Computed values

Crystal; Space group; System; Functional; Remark; Result
amorphous MoO3 with an OH density of 4.1 nm⁻², as a model of native Mo oxide; -; "H2O adsorbed on a full inhibitor layer of aniline (bound by aniline + OH* → C6H6N* + H2O; 2.7 per nm²), 1.46 nm² cell, gas at 10 Pa"; transition-state theory on HSE06-D3(BJ)//r2SCAN+rVV10; "r2SCAN+rVV10 missed its lab check on layers' densities and losses; one patch of a glass that a learned potential made"; log10 of the equilibrium fractional coverage by the intact molecule, ignoring reactions (250 °C) -12.3
alpha-Si3N4; -; Sb_Si center, on the 6c site with 4 N neighbours at a mean 1.74 Å; hybrid DFT (HSE06); "the host's gap may be too narrow; this method missed its lab check"; "transition level above valence band (+1/-1) 3.16 eV; transition level below conduction band (+1/-1) 2.97 eV"
reaction Ru(CH3C(O)CHC(CH2)O)(acac)(CO)2* → Ru(acac)(CO)2* + CH3C(O)CHC(CH2)O* on Ru(10-11); -; acac: acetylacetonate; optB88-vdW//rev-vdW-DF2; "the same calculation in rev-vdW-DF2 missed its lab check; close to its periodic image, so may depend on the cell's size"; activation barrier from the adsorbed reactant 0.54 eV
the gas-phase ligand exchange MoH2Cp2 + BCl3 → MoHCp2Cl + BHCl2; -; -; PW6B95-D3(BJ)//ωB97X-D3(BJ); not checked against measurements; reaction enthalpy at 298 K 7.7 kJ/mol
CF2 adsorbed on hydroxylated m-ZrO2(-111), 4.5 bridging OH nm⁻²; -; coverage 0.75 per nm², reacted: split into CHOF (with OH from the surface, on Zr) and F (on Zr), 1 C-F bond opened; HSE06-D3//r2SCAN+rVV10; "not checked against measurements; other products may be lower"; reactive adsorption energy from the gas (negative if exothermic) -1.97 eV
the gas-phase reaction CH3NC(CH3)NCH2 → CH3NCCH2 + CH2NH; -; -; transition-state theory on ωB97M-V//PBE0-D3(BJ) with Lindemann falloff; this method missed its lab check on main-group rates; log10 of the rate constant in s⁻¹ (300 °C, in 100 Pa of N2) -14.8
amorphous InGaZnO4; -; "Zn atom (bonded to 5 O; 2.76 Å from the defect) at interstitial H (charge -1; as a hydroxyl; nearest metals Ga at 2.4 Å, Ga at 2.5 Å, Zn at 2.8 Å, Ga at 2.9 Å and Ga at 3.1 Å)"; DFT (r2SCAN); "such values missed their lab check; a learned potential made the glass; metals trap two of the electrons, and in HSE06 such forms are almost never as stable as charge +1"; "quadrupole coupling C_Q of ⁶⁷Zn 9.1 MHz; field-gradient asymmetry η 0.49"
Mg3Ir; P63/mmc; r2SCAN structure; r2SCAN with spin–orbit coupling; -; "ballistic conductance per area (across the (0001) plane) 0.426 ×10¹⁵ S/m²; ballistic conductance per area (across the (10-10) plane) 0.427 ×10¹⁵ S/m²; ballistic conductance per area (across the (11-20) plane) 0.427 ×10¹⁵ S/m²; ballistic conductance per area (across the (10-11) plane) 0.458 ×10¹⁵ S/m²"
monoclinic (P21/c) ZrO2 with uncompensated vacancies on 1.56% of the O sites; -; clamped to the polar phase's (001) plane at +2% biaxial strain, in its own lowest orientation, Zr32O63 cell; DFT (r2SCAN); not checked against measurements; "shortest edge of the pseudocubic cell 5.168 Å; middle edge of the pseudocubic cell 5.174 Å; longest edge of the pseudocubic cell 5.390 Å"
unsupported 8-cation-layer (111) slab cleaved from ferroelectric o-HfO2 (Pca21); -; polar axis c, in-plane lattice relaxed, with areas as cut, bare; r2SCAN+rVV10; not checked against measurements; "mean cation Bader charge in cation layer 7 (counted from the polarization's positive face) 2.66 e; mean cation Bader charge in cation layer 8 (counted from the polarization's positive face) 2.64 e"
diamond cubic Si; -; C_Si–Cu_i center, net spin 0 μB at charge +1 and 1 μB at charge 0; HISS; "one charge is never the lowest (negative U); the pair isn't bound at some charges; such values missed their lab check"; "emission width at 0 K (electron capture at charge +1) 0.06 eV; emission width at 0 K (hole capture at charge 0) 0.08 eV"
interstitial F in a stack of orthorhombic Hf0.5Zr0.5O2 between W(001) electrodes with 6.0 more O per nm²; -; 2.5 Å from the electrode's outer plane at interface 1, 7.5×10¹³ per cm²; DFT (PBEsol); "one site in one model; the defect moves or rebonds away from this site"; "number of Bader electrons that the electrode gains from the defect -0.52; Bader charge of the F atom -0.77 e"
zinc blende InAs; -; B_In center, neutral, 1e20 defects/cm³; HSE06 (partly with r2SCAN force constants) + T-matrix and Boltzmann transport; the same calculation in r2SCAN missed its lab check; "mean phonon-defect scattering rate (0.5 THz) 0.11 ns⁻¹; mean phonon-defect scattering rate (1 THz) 2.7 ns⁻¹; mean phonon-defect scattering rate (1.5 THz) 27 ns⁻¹; mean phonon-defect scattering rate (2 THz) 65 ns⁻¹"
CoCp(CO)2 adsorbed on fluorinated α-Al2O3(0001), with 15.3 bridging F per nm²; -; coverage 0.73 per nm², intact; r2SCAN+rVV10; -; "shortest nonbonded distance from adsorbate H to surface F 2.52 Å; largest change in Co-C bond length on adsorption 0.024 Å; largest change in C-C bond length on adsorption 0.013 Å"
zinc blende SiGe; F-43m; P_Ge–O_i center, an ordered alloy, charge +1; DFT (r2SCAN); "such values missed their lab check; one k-point can split like atoms by about 0.3 eV; the frozen core may make Si's shifts 10 to 20% too large"; "initial-state Si 2p binding-energy shift from the perfect crystal (one atom 1.4 Å from the defect's centre) 0.81 eV; initial-state Si 2p binding-energy shift from the perfect crystal (mean over 2 atoms 2.7 Å from the defect's centre) 0.79 eV; initial-state Si 2p binding-energy shift from the perfect crystal (one atom 3.5 Å from the defect's centre) 0.61 eV; initial-state Si 2p binding-energy shift from the perfect crystal (mean over 2 atoms 3.9 Å from the defect's centre) 0.08 eV; initial-state Si 2p binding-energy shift from the perfect crystal (one atom 4.9 Å from the defect's centre) 0.14 eV"
gas-phase reaction Ru(dmbd)(CO)3 → Ru(dmbd)(CO)2 + CO; -; dmbd: 2,3-dimethylbutadiene; PBE0-D3(BJ); the same calculation in ωB97M-V missed its lab check; "reaction enthalpy at 298 K 181.5 kJ/mol; reaction entropy at 298 K and 1 bar 167 J/(mol K)"
GaN in the flat-layer P6_3/mmc-type hexagonal structure (planarity imposed), 33.3% of cation sites occupied by Sc; -; clamped to the wurtzite phase's (0001) plane at -1% biaxial strain, one quasi-random Ga32Sc16N48 cell; HSE06 on r2SCAN+rVV10 geometries; this method missed its lab check; calculated band gap (counting any defect levels) 3.37 eV
Al in place of Hf at the head-to-tail 90° domain wall on (011) in polar orthorhombic (Pca21) Hf0.5Zr0.5O2; -; a twin that exchanges b and c, by the operation (a,c,b), cations ordered in planes that alternate along a, charge -1, defect at (0, 0, 0) of the non-polar parent's cell, one defect per 75 Å² of wall, wall moving with oxygen staying in its cation tetrahedron; r2SCAN+rVV10; not checked against measurements; barrier for the same area of wall without the defect 0.067 eV
SiH2(NHtBu)2 adsorbed on α-cristobalite SiO2(101) with 4.9 Si-CH3 per nm²; -; coverage 0.61 per nm², intact; r2SCAN+rVV10; -; "net Bader charge on the adsorbate 0.02 e; vacuum level shift on adsorption -0.03 eV"
gas-phase dissociative ionization e⁻ + SnMe2(tBu) → SnMe(tBu) + CH3⁺ + 2 e⁻; -; -; ωB97M-V//ωB97X-D3(BJ); not checked against measurements; thermochemical threshold energy at 0 K 11.49 eV
polar orthorhombic (Pca21) Hf0.5Zr0.5O2 with Fe on 18.8% of the cation sites and compensating vacancies on 4.69% of the O sites; -; stress-free, one quasi-random Hf13Zr13Fe6O61 cell, uniform polarization reversal with oxygen crossing the cation planes, through Pbcm; HSE06 on r2SCAN+rVV10 geometries; "not checked against measurements; an electronic state is unsure"; switching barrier 168.2 meV per formula unit
water attack on cluster-modeled SiGeSn (SiH2(OH)-SnH3) with Si-Sn bond rupture in aqueous solution; -; 3 further explicit waters, in pure water, direct path with no adduct; LC-ωPBE-D3(BJ)/SMD//B3LYP-D4; "this method missed its lab check; the change with temperature is unreliable"; "log10 of the Eyring rate per bond in s⁻¹ (80 °C, in pure water) 0.5; log10 of the Eyring rate per bond in s⁻¹ (160 °C, in pure water) 1.4"
hydroxylated hexagonal La2O3(0001), with 10.0 OH per nm²; -; etch step *La + *OH + HBr(g) → *La-Br + H2O(g) (HBr turning OH into H2O), 1.20 nm² cell; transition-state theory on HSE06-D3(BJ)//r2SCAN+rVV10; "not checked against measurements; a higher saddle may lie on the way; a lower path may exist; the products lie above the transition state; the saddle covers only a later part of the step; the saddle may be that of another motion; the surface has many forms, and lower ones may exist; the surface is metastable, as it has a lower form"; "log10 of the rate constant of crossing the barrier in s⁻¹ (from the start of the path, 25 °C) 0.8; log10 of the rate constant of crossing the barrier in s⁻¹ (from the start of the path, 250 °C) 6.0; log10 of the rate constant of crossing the barrier in s⁻¹ (from the start of the path, 600 °C) 8.9"
lone Ni adatom on a suspended 1H-MoS2 sheet, one layer thick, strained 4% in biaxial tension, with two nearest S vacancies on opposite surfaces; -; -; HSE06+rVV10 on r2SCAN+rVV10 geometries; "not checked against measurements; assumes that the spin changes freely; leaving the opening costs more"; barrier to pass through the sheet from where it lands 0.31 eV
(100) slab in vacuum with 8 cation layers cleaved from bulk rock-salt MgO (space group Fm-3m); -; at +2% biaxial strain, bare; one-shot HSE06 on r2SCAN+rVV10 orbitals and geometries; "not checked against measurements; the k-mesh can miss a band edge"; electron affinity (from the bulk band edge, mean of both faces) -0.04 eV
hydrogenated amorphous silicon carbide (SiC:H) with 42% H (modelled as Si40C44H60); -; reaction Si-H + NH3 → Si-NH2 + H2 of one molecule with one Si-H bond, at one 1.48 Å bond picked as typical, with the attacked Si bonded to 1 H, 1 C and 2 Si, and the leaving H to 1 Si; r2SCAN+rVV10; "this method missed its lab check on reaction energies; the glass is a bond-switching model"; "free energy of reaction (each gas at 1 bar, with the by-product removed to the gas, 25 °C) 0.25 eV; free energy of reaction (each gas at 1 bar, with the by-product removed to the gas, 400 °C) 0.36 eV; free energy of reaction (each gas at 1 bar, with the by-product removed to the gas, 900 °C) 0.44 eV"
gaseous MoO2I2⁻; -; doublet, anion of: diiododioxomolybdenum; ωB97X-D3(BJ); -; "zero-point energy 0.204 eV; lowest harmonic wavenumber 56 cm-1; highest harmonic wavenumber 1031 cm-1"
gas-phase reaction WCl5(C2H4) → WCl5 + C2H4; -; -; ωB97M(2)//PBE0-D3(BJ); "this method missed its lab check; spin-orbit coupling is treated only roughly"; bond dissociation enthalpy at 298 K 36.6 kJ/mol
aqueous reaction H2O + H9N3O2Si3 (SMILES O[Si]1(O)N[SiH2]N[SiH2]N1) → Si(OH)3(NHSiH2NHSiH2NH2); -; undissociated molecules at 1 mol/L in pure water, no explicit solvent; LC-ωPBE-D3(BJ)/SMD//B3LYP-D4; checked against only a few measurements; Gibbs energy of reaction at 25 °C -25.5 kJ/mol
amorphous SiO2 with one OH group to six Si (modelled as Si36O75H6); -; reaction Si-OH + H2O → Si-OH + H2O of one molecule with one Si-OH bond, at one 1.62 Å bond picked as typical, with the attacked Si bonded to 4 O, and the leaving O to 1 H and 1 Si at an angle of 118° to the bond; r2SCAN+rVV10; "not checked against measurements; the glass is a bond-switching model"; energy of the molecule beside the bond before it reacts (relative to the free gas and the empty glass) -0.57 eV
gas-phase reaction Cu(OEt) → Cu(OH) + C2H4; -; -; transition-state theory on ωB97M-V//PBE0-D3(BJ); not checked against measurements; "log10 of the high-pressure rate constant in s⁻¹ (200 °C) -12.5; log10 of the high-pressure rate constant in s⁻¹ (300 °C) -8.0; log10 of the high-pressure rate constant in s⁻¹ (400 °C) -4.8"
unpassivated Mo(110) surface; -; "reaction MoCl4* → MoCl3* + Cl* (further dissociation; following MoCl5 → MoCl4* + Cl*; the grafted Mo is bonded to four Mo of the surface), 1.12 nm² cell"; rev-vdW-DF2//r2SCAN+rVV10; not checked against measurements; reaction energy (to the product, at the best site found) 0.22 eV